{"compound": "WTaS2Se2", "system": "2D sheet", "method": "DFT-LDA", "mean density of states in a window of roughly ±0.2 eV centred on E_F [states/eV per atom]": 0.550}
{"compound": "Ge2SbGaTe5", "space_group": "P3m1", "method": "rev-vdW-DF2", "volume per atom [Å³/atom]": 28.3}
{"compound": "Mg5ZnO6", "space_group": "C2/m", "system": "+4.5% shear, axes [001] and [010]", "method": "HSE06@PBE", "theoretical lowest direct bandgap [eV]": 5.710}
{"compound": "Ba2ScTaO6", "space_group": "P4/mmm", "method": "GGA-PBEsol", "crystallographic density D_x [g/cm3]": 7.192, "mean NN distance [angstrom]": 2.160, "length of lattice vector a [angstrom]": 4.081, "c-axis lattice parameter [angstrom]": 8.271, "Sc-site bond length averaged over the 6 nearest neighbours [angstrom]": 2.090}